DFT results

r²SCAN + T-matrix and Boltzmann transport gives F on C's site in 3C-SiC [F-43m] (charge +2, 1 unpaired electron, no free-carrier scattering, 1e20 defects/cm³) (remark: this method missed its lab check on dopants that give free carriers; the defect's scattering is probably a little low; leaves out scattering by the defect's spin or reorientation; may not be converged in the phonon mesh; rough, as an atom is too loosely held to be harmonic) a phonon thermal conductivity at 200 K of 193 W/mK, a phonon thermal conductivity at 400 K of 140 W/mK and a phonon thermal conductivity at 600 K of 107 W/mK. HSE06 (partly with r²SCAN force constants) + T-matrix and Boltzmann transport gives a substitutional K impurity at the Si site (KSi) in β-Si₃N₄ (q = -3, K relaxed into a vacancy–K_i-like complex, phonon–electron scattering omitted, n_def = 1 × 10^20 cm^-3, directional avg.) (remark: the same calculation in r2SCAN missed its lab check on dopants that give free carriers; the defect's scattering is probably a little low; this method makes the pure crystal's conductivity far too high; rough, as a distortion around the defect is nearly unstable) a phonon thermal conductivity at 200 K of 108 W/mK, a phonon thermal conductivity at 400 K of 61.5 W/mK and a phonon thermal conductivity at 600 K of 45.4 W/mK. r²SCAN + T-matrix and Boltzmann transport predicts that Co on Ga's site in wurtzite GaN [P63mc] (charge +2, no free-carrier scattering, 1e20 defects/cm³, averaged over directions) (remark: this method missed its lab check on dopants that give free carriers; the defect's scattering is probably a little low; the change in the bonds probably reaches beyond the atoms calculated) has a phonon thermal conductivity at 200 K of 265 W/mK, a phonon thermal conductivity at 400 K of 118 W/mK and a phonon thermal conductivity at 600 K of 78.6 W/mK. HSE06 (partly with r²SCAN force constants) + T-matrix and Boltzmann transport gives Pd on Ga's site in β-Ga2O3 [C2/m] (octahedral Ga site, charge +1, no free-carrier scattering, 1e20 defects/cm³, averaged over directions) (remark: the same calculation in r2SCAN missed its lab check on dopants that give free carriers; the defect's scattering is probably a little low) a phonon thermal conductivity at 200 K of 25.2 W/mK, a phonon thermal conductivity at 400 K of 11.2 W/mK and a phonon thermal conductivity at 600 K of 7.36 W/mK.